[DFT-HSE06] tetragonal Cs3H2F(100) slab in I4/mmm, #139, t_film = 6.5 Å: ionization energy = 3.25 eV
[MS-B86bl] SnHf2S5Se, 2D sheet: ionization energy = 6.32 eV
[DFT-PBEsol] tetragonal AuIrBa2Ge(110) slab in P4/nmm, #129, t_film = 8.7 Å: ⟨d_NN⟩ = 2.879 angstrom, film thickness (nucleus to nucleus) = 7.153 angstrom, smallest interatomic separation = 2.426 angstrom
[r²SCANh] MgSn2O3 in C2/m: lowest photon energy hν with α ≥ 10 μm⁻¹ = 3.099 eV, 589 nm reflectivity = 16.87 %, refractive index n (λ = 589 nm) = 2.394, extinction coefficient at 589 nm = 0.000, refractive index n (λ = 193 nm) = 1.625, extinction coefficient at 193 nm = 1.307
[MACE-MPA-0 (machine-learned potential)] monoclinic Zn4Au2Mg3 in C2/m, #12, Li_{Zn} center (next to 2 Au, 6 Mg and 2 Zn), 1-in-16 replacement: ΔE_sub = -0.20 eV
[DFT-PBEsol] ordered Ta2W0.5Mo0.5, (110) thin film, around 9 angstroms thick, outermost tungsten swapped out for chromium: density of states within about 0.2 eV of the Fermi energy = 0.953 states/eV per atom, spin polarization near the Fermi level = -2.59 %
[DFT-HSE06] tetragonal AlCu2Sc3 in P4/mmm, #123, Al_{Cu}× center, 24 atoms/cell: density of states within about 0.4 eV of the Fermi energy = 0.478 states/eV per atom
[BEEF-vdW] orthorhombic CeYbSe3(100) slab in Cmcm, #63, t_film = 6.0 Å (remark: 4f levels left out): ionization energy = 5.56 eV
[BEEF-vdW] cubic Pd7Ca in Fm-3m, #225, V_{Pd}× center (next to 12 Pd), 32 atoms/cell: density of states within about 0.4 eV of the Fermi energy = 1.220 states/eV per atom
[HISS] MgBeZn2Te4 in P3m1, (11-20) surface, 8.5 Å film: electron affinity (EA) = 2.72 eV
[BEEF-vdW] monoclinic Ni7CoGe4 in Pm, #6, Cu_{Ni} center (site 2 of 7), 1-in-14 replacement: density of states within about 0.4 eV of the Fermi energy = 0.494 states/eV per atom
[r²SCAN+SOC] tetragonal ScY2Te2(100) slab in P4/mbm, #127, t_film = 12.0 Å (remark: doubtful: it includes the strain energy of another functional's geometry): surface energy γ = 0.86 J m⁻²
[DFT-PBEsol] delta-manganese(II) orthogermanate(010) slab, t_film = 9.3 Å (remark: not the ground state): workfunction = 4.00 eV
[DFT-HSE06] AgGa3Al in P63mc (remark: doubtful): density of states within about 0.2 eV of the Fermi energy = 0.313 states/eV per atom
[DFT-PBEsol] K2NiF4-type ZrBa2O4, Rh_{Zr} center, 1-in-5 replacement: total spin moment per cell = 1 Bohr magnetons, largest atomic spin magnetic moment = 0.463 Bohr magnetons
[revTPSS] rhombohedral ordered In1.5Ga1.5Se4 in R-3m, #166, Ga_{Se}× center (next to 1 Ga and 3 In), 28 atoms/cell: density of states within about 0.4 eV of the Fermi energy = 0.242 states/eV per atom
[mBEEF] rhombohedral MnCaF6 in R-3, #148, Sn_{Ca} center, 1-in-4 replacement (remark: doubtful: it includes the strain energy of another functional's geometry): ΔE_sub = 4.46 eV
[DFT-r2SCAN] orthorhombic PdRuO4(100) slab in Cmmm, #65, t_film = 9.5 Å: workfunction = 6.57 eV
[r²SCAN+SOC] orthorhombic NbTi2Si6 in C222, #21, Nb_{Si}× center (10-fold site), 36-atom supercell, referenced to the pure elements (remark: doubtful: it includes the strain energy of another functional's geometry): ΔE_f = 1.92 eV
[DFT-r2SCAN] hexagonal Ni5Sc in P6/mmm, #191: density of states within about 0.4 eV of the Fermi energy = 0.888 states/eV per atom, spin polarization near the Fermi level = -47.64 %, largest atomic spin magnetic moment = 0.478 Bohr magnetons
[WC] cubic Zn2IrTa(110) slab in F-43m, #216, t_film = 8.7 Å: workfunction = 4.68 eV
[DFT-r2SCAN] tetragonal AlZn3Zr4 in P4/mmm, #123: density of states within about 0.2 eV of the Fermi energy = 0.628 states/eV per atom
[B1WC] tetragonal ZnAg2Cl4 in I-4, #82, Se_{Cl} center, 12.5% Se doping: total spin moment per cell = 1 Bohr magnetons
[DFT-r2SCAN] Ba2In5Al3 in C222, Ga substituting for Al (5-fold site), 1 in 9: density of states within about 0.4 eV of the Fermi energy = 0.262 states/eV per atom
[DFT-r2SCAN] wadsleyite (Mg2SiO4) in Imma, Zn substituting for Si, 1 in 4: length of lattice vector a = 5.743 angstrom, b = 11.60 angstrom, c = 8.292 angstrom, doped-site bond distance d_avg, averaged over the 4 nearest neighbours = 1.913 angstrom, relative change in mean atomic volume = 3.163 %
[DFT-PBEsol] tetragonal Au4Pt(101) slab in I4/m, #87, t_film = 10.3 Å: density of states within about 0.2 eV of the Fermi energy = 0.347 states/eV per atom
[DFT-PBEsol] Y3Sb2S in P-3m1: E_f = -1.49 eV/atom
[HSEsol] monoclinic InAu2SbBi2 in Cm, #8: calculated bandgap energy = 0.00 eV
[DFT-r2SCAN] tetragonal ordered NbCu2Al0.75Ga0.25 in I4/mmm, #139: E_f = -0.12 eV/atom
[WC] monoclinic ordered Ba0.5Sr0.5AgSbSe3 in Pm, #6: calculated bandgap energy = 0.64 eV
[DFT-HSE06] hexagonal PtFe3(0001) slab in P6_3/mmc, #194, t_film = 10.6 Å (remark: doubtful: the cells may be in different spin or electronic states, so their differences needn't come from the stated change): net magnetic moment μ = 2.47 μB/atom
[DFT-PBEsol] tetragonal Cu2RhSc in P4/mmm, #123, Ru_{Rh} center, 1-in-8 replacement: ΔE_sub = 0.85 eV